Calculated properties

## AgLa₃GeS₇ (P6₃, No. 173)
r²SCAN results
electron band mass: 1.01 mₑ

## GaAlInScO₆ (R3, No. 146)
PBEsol results
electron band mass: 0.34 mₑ